Simulation summary

rutile GeO2, interstitial H (H_i), charge +1, atom: O with 1 H at 0.99 Å and 3 Ge at 2.01 to 2.06 Å, 1.0 Å from the defect
functional: HSE06 ΔSCF on r2SCAN geometries
remark: such values missed their lab check
O 1s core-electron binding energy shift (ΔCEBE) relative to the pristine lattice: 2.27 eV

2H-MoS2 (P63/mmc), interstitial Mg
functional: DD-RSH-CAM
remark: a lower state may be missing; a less sure level; may be too deep; this method missed its lab check
double donor level (2+/1+) above E_v: 0.99 eV
double donor level (2+/1+) below E_c: 0.47 eV
donor level (1+/0) above E_v: 1.23 eV
donor ionization energy (1+/0): 0.24 eV

gas-phase reaction cyclo[C(CH(CH3)2)CH2CH2CH(CH3)CH2CH] → cyclo[C(CH(CH3)2)CHCH2CH(CH3)CHCH] + H2
functional: ωB97M-V//PBE0-D3(BJ)
remark: this method missed its lab check on main-group barriers
Eyring activation enthalpy at 298 K (single step): 263.9 kJ mol⁻¹

fifth transition state in the aqueous cleavage of the Si-N bond of Si(NH2)2F-NHSiH3 (a cluster model of silicon nitride) by NH3, 3 further explicit waters, etchant at 1 mol/L, associative path; at this point: H transfer
functional: B3LYP-D4/C-PCM
length of the Si–N bond to the leaving group: 1.996 angstrom
absolute value of the imaginary frequency: 1040 cm⁻¹

N2* on Rh(111)
functional: rev-vdW-DF2
remark: this method missed its lab check
adsorption energy E_ads (negative = bound): -0.64 eV
ΔE_form (ref. NH3(g) and H2(g)): 1.05 eV

wurtzite CdSe, interstitial Ru (Ru_i)
functional: DD-RSH-CAM
remark: a lower state may be missing; a charge may not be stable; a further charge may be stable; this method missed its lab check
most positive stable charge: 3 e

zircon-type HfSiO4, substitutional Ti on the Hf site (Ti_Hf)
functional: DFT (r2SCAN)
Bader charge on Ti for defect charge state q = 0: 2.42 e
Bader charge on Ti for defect charge state q = -1: 2.11 e
Bader charge on Ti for defect charge state q = -2: 1.66 e

wurtzite AlN, substitutional Ca on the Al site (Ca_Al), ground-state configuration in each charge state
functional: hybrid DFT (HSE06)
remark: not checked against measurements
relaxation volume of the defect with charge 0: 12.2 Å3
slope of the defect formation energy versus biaxial strain in the (001) plane (tensile positive) for charge state 0: -273 meV/%
slope of defect formation energy vs. axial tensile strain, uniaxial stress in the [100] direction, q = 0: -97 meV/%

gas-phase reaction Al(dmap)Cl2 → Al(dmap)Cl + Cl, dmap: 1-dimethylamino-2-propoxide
functional: a collision-limit estimate on ωB97M-V//PBE0-D3(BJ) with Lindemann falloff
remark: not checked against measurements
decadic logarithm of the maximum rate coefficient in s⁻¹ at 300 °C in 100 Pa of N2: -31.9

TaSi2 (P6222), interstitial Au
functional: DFT (r2SCAN)
net Bader charge of gold: -2.59 e
magnetic moment on the Au atom: 0.0 μB
V_rel: 27.8 Å3
minimum Au-Si distance: 2.26 angstrom
minimum Au-Ta distance: 2.74 angstrom

silanol-terminated SiO2 (α-cristobalite, (101) face) with 4.9 single ≡Si–OH sites per nm², surface O atom (bonded to Si, and to Sb of the adsorbate; 0.1 Å below the adsorbate-free surface's top heavy atom) beside reacted Sb(NMe2)3 (turned into C6H19N3Sb (with H from the slab, on O)), adsorbed at a surface density of 0.61 × 10¹⁴ per cm²
functional: r2SCAN ΔSCF on r2SCAN+rVV10 geometries
remark: its lab check passed, but had no case like this; other products may be lower
initial-state contribution to the O 1s core-level shift relative to the substrate peak: -1.50 eV

an intermediate of the gas-phase silylation PtCl2(CO)2 + SiH4 → Pt(SiH3)Cl(CO)2 + HCl, singlet, whose only reacting bonds are the old Pt-Cl and the new Pt-Si
functional: ωB97X-D3(BJ)
H–Cl separation for the bond created by the reaction: 2.75 angstrom
MBO of the H–Cl bond that forms in the reaction: 0.00

bcc Mo(110) / one sheet of graphene / CsCl-type NiAl(110) junction, ordered from the bottom up, 19:26:12 surface-cell coincidence, maximum strain 2.5%, close-packed rows of each crystal rotated from the preceding one's by 5° then 8°, zigzag rows for the 2D layer
functional: vdW-DF-cx
remark: the same calculation in r2SCAN missed its lab check; an idealized interface
work of adhesion (between the lower Mo and the graphene): 1.43 J/m²
work of adhesion (between the graphene and the upper NiAl): 0.51 J/m²

a-In–Ga–Zn–O with cation ratio In:Ga:Zn = 2:1:1, O atom (bonded to 3 In; 2.75 Å from the defect) at an O vacancy (charge +2; the missing O was bonded to 4 In; nearest metals In at 2.1 Å, In at 2.5 Å, In at 2.6 Å, In at 2.7 Å and Zn at 3.6 Å)
functional: HSE06 on r2SCAN geometries
remark: such values missed their lab check; a learned potential made the glass
¹⁷O QCC (C_Q): 5.93 MHz

loss of one H atom from adsorbed PH3 to the surface, forming PH2* and H*, on Si-terminated Mo3Si(110)
functional: optB88-vdW//rev-vdW-DF2
remark: the same calculation in rev-vdW-DF2 missed its lab check
activation energy from the adsorbed reactant: 0.51 eV
transition-state energy relative to the gas-phase reactant: -0.80 eV

β-Si3N4(0001) surface with OH and NH densities of 6.0 and 6.0 nm⁻², respectively, reaction BuSH → SBu* + H* (by S-H scission, opening one of the surface's Si-N bonds; BuSH = butanethiol), A = 1.50 nm² per cell
functional: r2SCAN+rVV10
remark: this method missed its lab check on barriers; a higher saddle may lie on the way; a lower path may exist; the slab has a lower form
reaction barrier from the adsorbed state: 2.44 eV
transition-state energy relative to the separated reactants: 1.82 eV